Relaxed structures from a DFT study of interstitial O near the interface of SiO2 on the polar faces of 4H-SiC

They can include metastable forms and reference structures, such as a clean host or a free molecule. Learned potentials proposed many of the starting structures, and made any amorphous part.

A periodic cell (C91H8O64Si120, charge +2), relaxed in r2SCAN:
283
Lattice="11.0972 0 0 -0.4268 11.089 0 -0.8096 0.6209 25.9901" pbc="T T T"
C 4.048 4.612 0.499
C 3.17 7.624 0.607
C 8.334 9.044 0.596
C 7.994 1.05 0.687
C 4.943 1.635 0.65
C 0.972 5.3 0.695
C 6.129 6.852 0.677
C 10.887 0.158 0.767
C 1.898 2.392 0.761
C 10.016 3.083 0.796
C 7.039 3.895 0.752
C 9.206 6.078 0.777
C 0.205 8.307 0.778
C 5.32 9.816 0.755
C 2.338 10.569 0.756
Si 3.632 2.893 1.239
Si 2.757 5.857 1.159
Si 7.064 10.322 1.199
Si 6.609 2.176 1.32
Si 5.728 5.119 1.279
Si 7.857 7.354 1.269
Si 4.872 8.096 1.313
Si 1.911 8.832 1.331
Si 10.005 9.532 1.336
Si 1.484 0.677 1.386
Si 0.61 3.588 1.382
Si 8.74 4.336 1.374
Si -0.212 6.614 1.421
Si 4.053 11.045 1.353
Si 9.649 1.389 1.486
C 2.757 5.845 3.112
C 7.057 10.313 3.143
C 6.614 2.153 3.211
C 3.632 2.898 3.162
C 8.742 4.372 3.245
C 5.734 5.111 3.177
C 7.886 7.33 3.174
C 4.885 8.075 3.197
C 1.918 8.81 3.22
C 10.016 9.533 3.227
C 4.052 11.036 3.232
C 1.488 0.676 3.262
C 9.614 1.4 3.32
C 0.631 3.617 3.257
C -0.206 6.58 3.268
Si 6.189 0.43 3.836
Si 5.321 3.387 3.83
Si 2.351 4.13 3.816
Si 7.443 5.61 3.827
Si 4.455 6.346 3.808
Si 1.51 7.082 3.842
Si 6.602 8.581 3.802
Si 3.2 1.181 3.856
Si 0.222 1.903 3.914
Si 8.308 2.644 3.875
Si 10.452 4.854 3.877
Si 9.586 7.82 3.857
Si 3.617 9.313 3.856
Si 0.63 10.035 3.868
Si 8.737 10.76 3.873
C 6.184 0.417 5.734
C 5.325 3.381 5.73
C 2.353 4.127 5.727
C 7.449 5.604 5.723
C 4.461 6.345 5.712
C 1.503 7.076 5.736
C 9.591 7.812 5.744
C 6.6 8.569 5.708
C 3.617 9.305 5.748
C 3.197 1.173 5.755
C 0.211 1.901 5.787
C 8.306 2.637 5.756
C 10.451 4.854 5.756
C 0.631 10.031 5.762
C 8.734 10.758 5.758
Si 5.74 5.112 6.348
Si 7.874 7.331 6.347
Si 1.493 0.669 6.397
Si 9.589 1.398 6.376
Si 6.598 2.136 6.367
Si 3.625 2.892 6.381
Si 0.648 3.631 6.375
Si 8.735 4.366 6.359
Si 2.772 5.844 6.375
Si -0.208 6.582 6.359
Si 4.896 8.067 6.358
Si 1.918 8.799 6.382
Si 10.02 9.534 6.386
Si 7.028 10.278 6.381
Si 4.051 11.026 6.382
C 9.58 1.394 8.25
C 8.733 4.362 8.238
C 5.731 5.115 8.232
C -0.208 6.587 8.236
C 7.866 7.337 8.224
C 1.484 0.674 8.285
C 6.586 2.128 8.251
C 3.619 2.889 8.279
C 0.648 3.633 8.254
C 2.764 5.846 8.271
C 4.893 8.067 8.254
C 1.913 8.801 8.271
C 10.015 9.539 8.27
C 7.019 10.281 8.274
C 4.042 11.023 8.278
Si 6.997 3.857 8.834
Si 9.169 6.117 8.823
Si 7.88 0.917 8.914
Si 4.89 1.651 8.94
Si 1.917 2.402 8.925
Si 10.043 3.108 8.85
Si 4.041 4.609 8.917
Si 1.059 5.349 8.91
Si 6.171 6.832 8.885
Si 3.197 7.567 8.915
Si 0.205 8.303 8.899
Si 8.303 9.047 8.9
Si 5.316 9.783 8.919
Si 2.34 10.523 8.914
Si -0.657 11.267 8.907
C 10.051 3.095 10.713
C 6.982 3.849 10.684
C 9.162 6.123 10.67
C 7.878 0.923 10.822
C 1.908 2.413 10.826
C 4.038 4.612 10.821
C 1.052 5.346 10.817
C 6.166 6.831 10.78
C 3.194 7.57 10.818
C 0.193 8.298 10.787
C 8.295 9.046 10.792
C 5.31 9.785 10.821
C 2.327 10.526 10.799
C -0.669 11.277 10.796
C 4.88 1.652 10.866
Si 8.723 4.364 11.109
Si 1.469 0.681 11.417
Si 5.767 5.098 11.399
Si -0.262 6.566 11.408
Si 7.877 7.304 11.397
Si 1.893 8.804 11.427
Si 10.009 9.547 11.406
Si 7.016 10.283 11.45
Si 9.581 1.429 11.467
Si 6.602 2.167 11.463
Si 3.598 2.907 11.511
Si 0.6 3.627 11.467
Si 2.76 5.849 11.465
Si 4.898 8.064 11.473
Si 4.018 11.001 11.488
C 8.743 4.329 12.832
C 1.474 0.676 13.267
C 5.817 5.076 13.274
C -0.288 6.532 13.304
C 7.901 7.266 13.287
C 1.875 8.794 13.295
C 10.014 9.556 13.27
C 7.019 10.276 13.332
C 9.581 1.447 13.436
C 6.617 2.172 13.391
C 0.563 3.623 13.408
C 2.781 5.857 13.365
C 4.918 8.051 13.408
C 4.015 10.975 13.402
C 3.581 2.92 13.466
Si 7.633 5.437 13.816
Si 8.349 2.878 13.902
Si 10.191 4.794 13.869
Si 4.549 6.297 13.941
Si 1.416 7.075 13.913
Si 9.591 7.816 13.867
Si 0.613 10.046 13.898
Si 6.16 0.423 13.981
Si 3.158 1.147 13.976
Si 0.221 1.874 14.008
Si 5.343 3.412 13.981
Si 6.657 8.525 13.978
Si 8.723 10.774 13.952
Si 2.237 4.197 14.06
Si 3.55 9.212 14.051
C 8.712 4.41 15.16
H 1.25 7.15 15.358
O 9.53 7.946 15.492
O 0.662 10.215 15.537
O 6.034 0.412 15.588
O 2.948 1.025 15.6
O 5.507 3.625 15.605
O 4.78 6.156 15.563
O 6.98 8.557 15.603
O 8.726 10.512 15.577
O 0.423 1.663 15.659
O 1.957 4.48 15.664
O 3.317 8.92 15.656
Si 1.52 0.547 16.237
H 8.69 4.451 16.246
Si 8.475 9.002 16.157
Si 5.16 4.905 16.543
H 10.38 1.758 17.14
Si 2.362 5.116 17.117
O 2.415 6.732 17.1
Si 3.056 8.227 17.127
Si 6.189 0.724 17.159
O 7.42 1.756 17.305
O 3.843 4.543 17.402
O 4.85 1.438 17.74
O 6.238 5.279 17.675
O 8.728 8.94 17.721
O 4.514 8.157 17.801
O 1.2 11.504 17.831
O 6.045 10.381 17.872
O 9.975 1.498 17.977
O 2.057 9.1 18.049
O 1.46 4.554 18.334
Si 8.562 2.131 18.39
O 8.672 3.754 18.495
O 8.906 6.448 18.686
Si 5.547 9.047 18.658
Si 1.439 10.31 18.933
Si 8.359 7.954 18.951
Si 4.513 2.195 19.141
O 6.749 8.049 19.064
O 2.946 2.566 19.264
Si 5.838 5.024 19.272
O 5.438 3.469 19.409
Si 8.653 5.047 19.475
O 0.016 9.996 19.613
Si 1.832 3.657 19.652
H 4.786 5.919 19.743
O 8.098 1.446 19.783
O 4.815 9.539 19.998
O 7.187 5.206 20.145
O 0.475 2.952 20.196
O 2.454 10.648 20.166
O 4.928 1.142 20.285
O 9.038 8.531 20.283
O 9.747 4.819 20.634
Si 4.003 10.751 20.667
Si 10.059 9.668 20.792
O 2.391 4.594 20.884
Si 8.614 1.123 21.274
Si -0.577 3.555 21.289
O 9.203 10.949 21.276
O 1.074 6.688 21.734
O 9.472 2.424 21.758
O -0.229 9.031 22.051
O 7.298 0.858 22.207
Si 1.595 5.206 22.159
O 4.417 10.669 22.232
O 0.338 4.204 22.485
Si 0.2 7.637 22.709
O 9.992 6.768 23.15
Si 5.584 11.434 23.065
O 2.433 5.425 23.533
O 7.632 8.513 23.558
O 5.279 1.483 23.934
O 1.103 7.912 24.038
O 8.769 4.532 24.117
O 4.119 3.647 24.197
O 3.875 8.153 24.198
O 6.085 10.444 24.243
O 4.976 5.918 24.281
O 2.382 10.108 24.33
O 8.671 10.772 24.268
O 0.027 11.285 24.333
O 2.648 1.576 24.363
O 9.956 2.25 24.383
Si 9.626 5.893 24.431
O 6.688 7.947 24.549
Si 3.6 5.089 24.59
Si 2.399 8.554 24.739
Si 7.479 9.764 24.684
Si 4.103 2.168 24.756
Si 5.166 7.415 24.807
Si 10.142 0.726 24.893
Si 1.521 11.325 24.899
Si 8.83 3.198 25.052
O 7.53 2.137 25.296
O -0.069 5.651 25.276
O 8.693 6.83 25.375
H 6.26 4.508 25.646
H 1.007 3.023 25.655
H -0.615 8.873 25.673
H 4.465 10.435 25.653

A periodic cell (C91H8O64Si120, charge -1, net moment 1 μB), relaxed in r2SCAN:
283
Lattice="11.0972 0 0 -0.4268 11.089 0 -0.8096 0.6209 25.9901" pbc="T T T"
C 4.038 4.615 0.51
C 3.151 7.644 0.619
C 8.328 8.974 0.637
C 7.971 1.084 0.673
C 4.935 1.637 0.682
C 0.905 5.384 0.704
C 6.12 6.86 0.716
C 5.31 9.818 0.74
C 10.853 0.168 0.769
C 1.87 2.416 0.757
C 9.981 3.128 0.801
C 7.009 3.903 0.829
C 0.201 8.337 0.823
C 2.322 10.589 0.756
C 9.122 6.089 0.916
Si 2.72 5.873 1.137
Si 7.073 10.307 1.142
Si 3.615 2.899 1.241
Si 0.579 3.638 1.345
Si 5.706 5.136 1.308
Si 4.858 8.097 1.315
Si 1.898 8.849 1.342
Si 9.981 9.53 1.347
Si 1.453 0.691 1.374
Si 6.595 2.175 1.361
Si -0.241 6.645 1.448
Si 7.788 7.363 1.392
Si 4.043 11.044 1.357
Si 9.63 1.412 1.459
Si 8.693 4.305 1.476
C 2.729 5.859 3.115
C 7.035 10.324 3.138
C 3.609 2.908 3.172
C 0.607 3.645 3.246
C 5.707 5.125 3.213
C 4.86 8.092 3.213
C 1.897 8.827 3.238
C 4.031 11.042 3.242
C 1.464 0.692 3.261
C 9.588 1.416 3.314
C 6.589 2.161 3.25
C 8.713 4.369 3.325
C -0.258 6.606 3.303
C 7.845 7.345 3.267
C 9.991 9.549 3.251
Si 6.173 0.431 3.841
Si 5.298 3.396 3.847
Si 2.328 4.143 3.812
Si 4.427 6.36 3.817
Si 1.476 7.093 3.842
Si 6.572 8.604 3.829
Si 3.179 1.189 3.853
Si 0.199 1.922 3.901
Si 8.287 2.635 3.908
Si 10.434 4.87 3.899
Si 7.411 5.617 3.877
Si 9.559 7.841 3.893
Si 3.595 9.321 3.865
Si 0.606 10.048 3.872
Si 8.715 10.773 3.87
C 6.163 0.427 5.748
C 2.333 4.14 5.734
C 4.439 6.359 5.731
C 1.48 7.089 5.747
C 6.574 8.587 5.739
C 3.177 1.185 5.762
C 0.191 1.916 5.788
C 8.287 2.643 5.787
C 5.303 3.392 5.752
C 10.434 4.867 5.781
C 7.426 5.613 5.766
C 9.569 7.828 5.78
C 3.596 9.318 5.765
C 0.61 10.046 5.775
C 8.712 10.773 5.769
Si 1.472 0.685 6.398
Si 9.572 1.407 6.385
Si 6.575 2.146 6.38
Si 3.602 2.905 6.386
Si 0.63 3.644 6.381
Si 8.717 4.376 6.379
Si 5.714 5.125 6.366
Si 2.749 5.859 6.38
Si -0.229 6.598 6.373
Si 7.85 7.348 6.367
Si 4.872 8.083 6.371
Si 1.895 8.814 6.387
Si 9.998 9.552 6.396
Si 7.007 10.295 6.393
Si 4.03 11.038 6.387
C 7.852 7.347 8.247
C 1.47 0.684 8.294
C 9.571 1.403 8.263
C 6.572 2.138 8.267
C 3.604 2.898 8.291
C 0.636 3.641 8.265
C 8.722 4.37 8.259
C 5.715 5.124 8.253
C 2.749 5.855 8.284
C -0.222 6.596 8.254
C 4.877 8.076 8.272
C 1.897 8.81 8.283
C 10.002 9.551 8.287
C 7.008 10.294 8.291
C 4.028 11.033 8.29
Si 6.983 3.869 8.844
Si 9.153 6.127 8.834
Si 7.868 0.93 8.921
Si 4.874 1.663 8.943
Si 1.901 2.413 8.929
Si 10.032 3.118 8.857
Si 4.023 4.621 8.923
Si 1.044 5.359 8.915
Si 6.154 6.844 8.895
Si 3.179 7.578 8.92
Si 0.189 8.315 8.906
Si 8.289 9.06 8.909
Si 5.302 9.796 8.925
Si 2.324 10.535 8.917
Si -0.671 11.279 8.914
C 10.044 3.103 10.722
C 6.978 3.857 10.698
C 9.155 6.128 10.685
C 7.873 0.931 10.835
C 1.901 2.418 10.838
C 4.03 4.619 10.833
C 1.044 5.352 10.829
C 6.159 6.838 10.794
C 3.185 7.577 10.83
C 0.187 8.305 10.8
C 8.29 9.054 10.806
C 5.304 9.793 10.832
C 2.32 10.533 10.809
C -0.674 11.284 10.809
C 4.873 1.659 10.876
Si 8.725 4.363 11.114
Si 1.466 0.684 11.419
Si 5.764 5.101 11.4
Si -0.264 6.57 11.408
Si 7.875 7.308 11.398
Si 1.89 8.808 11.429
Si 10.008 9.552 11.409
Si 7.015 10.287 11.449
Si 9.581 1.434 11.466
Si 6.599 2.171 11.462
Si 3.594 2.909 11.509
Si 0.597 3.63 11.467
Si 2.757 5.853 11.466
Si 4.895 8.068 11.472
Si 4.015 11.005 11.486
C 8.733 4.342 12.84
C 1.473 0.682 13.277
C 5.81 5.084 13.282
C -0.29 6.539 13.311
C 7.896 7.275 13.294
C 1.874 8.802 13.306
C 10.013 9.564 13.28
C 7.018 10.282 13.337
C 6.614 2.178 13.397
C 0.559 3.631 13.423
C 2.778 5.864 13.374
C 4.915 8.058 13.416
C 4.015 10.983 13.408
C 9.58 1.456 13.45
C 3.578 2.926 13.473
Si 7.631 5.443 13.813
Si 8.35 2.884 13.9
Si 10.19 4.798 13.867
Si 4.55 6.302 13.938
Si 1.415 7.078 13.912
Si 9.591 7.819 13.86
Si 0.615 10.051 13.901
Si 6.165 0.425 13.973
Si 3.161 1.151 13.972
Si 0.225 1.877 14.011
Si 5.343 3.415 13.976
Si 6.658 8.529 13.975
Si 3.554 9.218 14.047
Si 8.724 10.779 13.95
Si 2.242 4.199 14.058
C 8.712 4.414 15.166
H 1.254 7.152 15.359
O 9.534 7.945 15.491
O 0.673 10.216 15.547
O 6.056 0.4 15.587
O 2.963 1.028 15.603
O 5.509 3.624 15.607
O 4.792 6.164 15.566
O 6.983 8.558 15.607
O 8.727 10.512 15.582
O 0.44 1.663 15.67
O 1.988 4.478 15.674
O 3.333 8.931 15.664
Si 1.542 0.545 16.242
Si 8.479 9 16.151
H 8.691 4.453 16.252
Si 5.185 4.913 16.537
H 10.41 1.742 17.1
Si 2.395 5.121 17.118
O 2.437 6.739 17.106
Si 3.091 8.23 17.128
Si 6.236 0.696 17.152
O 7.461 1.732 17.307
O 3.879 4.565 17.417
O 6.277 5.276 17.663
O 8.748 8.925 17.714
O 4.898 1.39 17.752
O 4.555 8.144 17.795
O 1.25 11.496 17.837
O 10.021 1.483 17.947
O 6.106 10.351 17.858
O 2.113 9.1 18.074
O 1.503 4.553 18.339
Si 8.611 2.102 18.387
O 8.709 3.728 18.485
O 8.946 6.43 18.679
Si 5.59 9.03 18.653
Si 8.4 7.938 18.947
Si 1.497 10.316 18.957
Si 4.564 2.166 19.142
O 6.787 8.026 19.067
O 2.998 2.544 19.219
Si 5.893 5 19.26
O 5.495 3.443 19.378
Si 8.713 5.021 19.468
Si 1.893 3.634 19.642
O 0.063 10.006 19.612
H 4.845 5.889 19.749
O 8.169 1.398 19.773
O 4.858 9.539 19.98
O 7.244 5.177 20.133
O 0.535 2.921 20.158
O 2.516 10.643 20.192
O 4.968 1.14 20.309
O 9.088 8.52 20.267
O 9.827 4.788 20.596
Si 4.074 10.741 20.71
Si -0.972 9.639 20.805
O 2.489 4.533 20.873
Si 8.673 1.098 21.284
Si -0.5 3.529 21.274
O 9.255 10.912 21.291
O 9.546 2.4 21.717
O 1.222 6.638 21.702
O -0.124 8.962 22
O 7.349 0.891 22.197
Si 1.689 5.15 22.159
O 4.545 10.628 22.247
O 0.445 4.13 22.448
Si 0.271 7.546 22.67
O 10.109 6.584 22.962
Si 5.735 11.338 23.142
O 2.512 5.31 23.542
O 5.328 1.314 24.039
O 1.173 7.844 23.99
O 8.773 4.699 24.098
O 6.603 8.039 24.225
O 6.401 10.352 24.183
O 4.286 3.624 24.251
O 5.009 5.952 24.336
O 3.89 8.176 24.271
O 2.291 10.104 24.313
O 8.774 10.568 24.334
O 0.022 11.482 24.321
O 2.72 1.583 24.367
O 9.781 2.24 24.37
Si 9.358 6.378 24.409
O 8.956 8.102 24.468
Si 3.688 5.062 24.623
Si 2.399 8.554 24.746
Si 7.683 9.301 24.682
Si 4.184 2.131 24.792
Si 5.258 7.477 24.82
Si 10.058 0.71 24.878
Si 1.504 11.368 24.895
Si 8.77 3.351 25.008
O 7.435 2.287 25.303
O -0.339 6.062 25.312
H 0.997 3.031 25.649
O 8.093 6.339 25.602
H 4.441 10.423 25.636
H 6.266 4.52 25.728
H -0.658 8.883 25.719

A periodic cell (C91H8O64Si120), relaxed in r2SCAN:
283
Lattice="11.0972 0 0 -0.4268 11.089 0 -0.8096 0.6209 25.9901" pbc="T T T"
C 4.073 4.602 0.51
C 4.925 1.609 0.647
C 3.196 7.599 0.627
C 7.973 1.054 0.725
C 1 5.272 0.718
C 6.192 6.856 0.662
C 8.466 9.137 0.722
C 5.351 9.802 0.74
C 1.909 2.359 0.778
C 10.037 3.014 0.765
C 7.047 3.877 0.769
C 9.228 6.033 0.761
C 2.328 10.525 0.781
C 10.893 0.107 0.905
C 0.223 8.273 0.86
Si 2.776 5.827 1.174
Si 7.924 7.32 1.238
Si 7.076 10.347 1.217
Si 6.596 2.167 1.343
Si 3.643 2.879 1.252
Si 5.76 5.12 1.279
Si 4.913 8.072 1.305
Si 1.507 0.653 1.43
Si 0.624 3.556 1.38
Si 8.759 4.295 1.368
Si -0.195 6.556 1.428
Si 1.938 8.786 1.374
Si 4.059 11.015 1.351
Si 9.643 1.365 1.53
Si 10.104 9.499 1.55
C 2.774 5.829 3.127
C 6.61 2.145 3.231
C 3.644 2.888 3.173
C 8.76 4.347 3.244
C 5.753 5.108 3.18
C 7.923 7.337 3.161
C 4.911 8.063 3.195
C 7.077 10.302 3.158
C 4.065 11.017 3.234
C 1.508 0.66 3.298
C 0.64 3.594 3.261
C -0.196 6.552 3.286
C 1.94 8.789 3.256
C 9.617 1.387 3.354
C 10.056 9.515 3.365
Si 6.2 0.417 3.848
Si 5.333 3.384 3.842
Si 2.362 4.114 3.826
Si 7.467 5.6 3.818
Si 4.474 6.335 3.814
Si 6.626 8.565 3.805
Si 3.224 1.169 3.873
Si 0.236 1.888 3.937
Si 8.312 2.632 3.894
Si 10.467 4.829 3.89
Si 1.522 7.055 3.86
Si 9.613 7.783 3.902
Si 3.644 9.292 3.869
Si 0.677 10.021 3.935
Si 8.75 10.749 3.921
C 6.195 0.409 5.744
C 5.335 3.379 5.741
C 2.362 4.117 5.736
C 7.465 5.599 5.72
C 4.474 6.339 5.72
C 6.618 8.559 5.715
C 3.214 1.166 5.77
C 0.222 1.89 5.806
C 8.313 2.631 5.771
C 10.463 4.84 5.768
C 1.513 7.064 5.754
C 9.605 7.793 5.778
C 3.635 9.296 5.762
C 0.656 10.025 5.809
C 8.743 10.752 5.792
Si 1.509 0.667 6.422
Si 9.596 1.395 6.396
Si 6.604 2.133 6.378
Si 3.636 2.889 6.392
Si 0.659 3.623 6.389
Si 8.745 4.361 6.37
Si 5.752 5.11 6.353
Si 2.784 5.837 6.385
Si -0.196 6.567 6.38
Si 7.884 7.322 6.362
Si 4.912 8.06 6.368
Si 1.937 8.787 6.405
Si 10.033 9.524 6.409
Si 7.034 10.27 6.397
Si 4.064 11.018 6.395
C 8.744 4.359 8.246
C 5.744 5.112 8.239
C 7.876 7.33 8.237
C 1.496 0.671 8.303
C 9.591 1.392 8.263
C 6.595 2.124 8.259
C 3.63 2.885 8.289
C 0.659 3.628 8.264
C 2.777 5.839 8.282
C -0.197 6.579 8.252
C 4.905 8.061 8.264
C 1.927 8.792 8.289
C 10.026 9.533 8.288
C 7.028 10.276 8.287
C 4.052 11.018 8.289
Si 7.006 3.857 8.84
Si 9.175 6.114 8.833
Si 7.886 0.916 8.92
Si 4.897 1.651 8.945
Si 1.925 2.403 8.935
Si 10.052 3.109 8.856
Si 4.05 4.608 8.923
Si 1.068 5.346 8.919
Si 6.179 6.83 8.894
Si 3.207 7.562 8.924
Si 0.213 8.298 8.909
Si 8.309 9.044 8.909
Si 5.323 9.781 8.928
Si 2.348 10.521 8.924
Si -0.65 11.266 8.916
C 10.057 3.098 10.715
C 6.992 3.85 10.69
C 9.169 6.122 10.681
C 7.884 0.923 10.827
C 1.916 2.412 10.836
C 4.047 4.61 10.829
C 1.06 5.346 10.826
C 6.174 6.831 10.79
C 3.203 7.568 10.826
C 0.201 8.296 10.796
C 8.302 9.045 10.8
C 5.316 9.784 10.829
C 2.335 10.525 10.807
C -0.661 11.276 10.804
C 4.888 1.652 10.872
Si 8.738 4.357 11.112
Si 1.479 0.677 11.416
Si 5.779 5.094 11.4
Si -0.252 6.564 11.41
Si 7.888 7.301 11.401
Si 1.904 8.8 11.425
Si 10.019 9.543 11.404
Si 7.026 10.28 11.447
Si 9.592 1.428 11.459
Si 6.612 2.166 11.459
Si 3.608 2.902 11.511
Si 0.61 3.625 11.465
Si 2.772 5.845 11.465
Si 4.909 8.061 11.474
Si 4.028 10.999 11.487
C 8.739 4.343 12.835
C 1.476 0.68 13.269
C 5.817 5.085 13.279
C -0.286 6.538 13.311
C 7.901 7.275 13.297
C 1.878 8.799 13.295
C 10.015 9.56 13.27
C 7.021 10.283 13.331
C 9.583 1.457 13.43
C 6.621 2.181 13.391
C 0.564 3.629 13.412
C 2.784 5.861 13.368
C 4.919 8.059 13.414
C 4.018 10.984 13.405
C 3.583 2.922 13.474
Si 7.637 5.441 13.813
Si 8.356 2.883 13.893
Si 10.196 4.796 13.864
Si 4.553 6.303 13.934
Si 1.421 7.078 13.906
Si 9.595 7.821 13.867
Si 0.615 10.047 13.888
Si 8.729 10.783 13.936
Si 6.168 0.43 13.968
Si 3.159 1.147 13.977
Si 0.223 1.877 13.994
Si 5.348 3.417 13.975
Si 6.661 8.533 13.975
Si 3.552 9.22 14.04
Si 2.243 4.198 14.053
C 8.72 4.412 15.16
H 1.257 7.158 15.351
O 9.53 7.963 15.498
O 0.652 10.211 15.531
O 6.052 0.428 15.58
O 2.938 1.02 15.605
O 5.507 3.636 15.604
O 4.78 6.171 15.562
O 6.981 8.581 15.607
O 3.303 8.95 15.65
O 8.731 10.535 15.566
O 0.414 1.665 15.651
O 1.968 4.487 15.664
Si 8.478 9.029 16.147
Si 1.503 0.544 16.227
H 8.7 4.454 16.245
Si 5.164 4.92 16.533
Si 6.197 0.789 17.135
H 10.378 1.774 17.096
Si 2.37 5.14 17.105
O 2.423 6.753 17.094
Si 3.042 8.259 17.114
O 7.433 1.818 17.276
O 3.851 4.568 17.407
O 4.862 1.545 17.674
O 6.245 5.295 17.666
O 8.724 9.004 17.714
O 4.51 8.202 17.772
O 1.148 11.499 17.823
O 6.018 10.458 17.891
O 9.983 1.573 17.955
O 2.035 9.11 18.048
O 1.461 4.597 18.328
Si 8.574 2.217 18.354
O 8.704 3.841 18.454
Si 5.53 9.097 18.635
O 8.905 6.53 18.683
Si 1.368 10.304 18.932
Si 8.353 8.035 18.953
O 6.737 8.107 19.039
Si 4.505 2.252 19.092
O 2.933 2.599 19.234
Si 5.851 5.065 19.264
O 5.414 3.522 19.432
Si 8.676 5.119 19.454
Si 1.832 3.696 19.642
O -0.025 9.962 19.634
H 4.817 5.983 19.733
O 8.083 1.588 19.758
O 4.767 9.551 19.973
O 7.207 5.238 20.131
O 2.408 10.691 20.133
O 4.923 1.155 20.188
O 0.472 3.003 20.19
O 8.988 8.607 20.297
O 9.784 4.904 20.605
Si 3.956 10.787 20.598
O 2.412 4.617 20.876
Si 10.007 9.719 20.874
O 9.318 11.17 21.118
Si 8.624 1.238 21.238
Si -0.568 3.631 21.28
O 1.085 6.703 21.734
O 9.443 2.552 21.765
O -0.143 9.036 22.02
O 7.265 1.004 22.14
Si 1.632 5.238 22.161
O 4.357 10.756 22.159
O 0.371 4.233 22.483
Si 0.197 7.639 22.719
O 8.504 9.499 22.82
Si 5.548 11.508 22.969
O 10.008 6.729 23.163
O 2.49 5.47 23.517
O 5.183 1.425 23.948
Si 7.403 9.407 23.869
O 6.152 10.426 23.988
O 8.933 4.358 24.07
O 1.108 7.87 24.057
O 4.01 3.603 24.194
O 6.642 8.004 24.19
O 3.901 8.129 24.244
O 5.022 5.895 24.319
O 2.323 10.069 24.336
O 2.509 1.506 24.392
O 9.599 1.773 24.365
Si 9.663 5.805 24.431
O -0.169 10.993 24.485
Si 3.626 5.091 24.603
Si 3.993 2.118 24.759
Si 5.268 7.427 24.789
Si 2.412 8.511 24.756
Si 1.397 11.228 24.93
Si 8.785 3.049 25.032
Si 9.516 11.469 25.118
O 7.359 2.204 25.329
O -0.038 5.601 25.281
O 8.61 6.678 25.31
O 8.261 10.09 25.282
H 4.507 10.429 25.634
H 1.024 2.97 25.673
H 6.26 4.48 25.665
H -0.64 8.886 25.757
